Computed values

thermal ALD of rhodium on (111)-oriented rhodium by consecutive exposures to Rh(C2H4)2(acetylacetonate), NH3 and H2 (doses: 10 Pa for 2 s then 100 Pa for 10 s then 100 Pa for 10 s, with 5 s purges, acac: acetylacetonate) was studied in a mean-field microkinetic model on RPBE//rev-vdW-DF2 (worse than guessing on published processes) (remark: this model missed its lab check; the model has no sink for the precursor's carbon, so any that stays limits growth; no growth of Rh; that may be false, as this functional puts deposition too far uphill), where its net GPC (Rh, 100 °C) equals 0.00 atoms/nm², its net GPC (Rh, 200 °C) equals 0.00 atoms/nm², its net GPC (Rh, 300 °C) equals 0.00 atoms/nm² and its net GPC (Rh, 400 °C) equals 0.00 atoms/nm².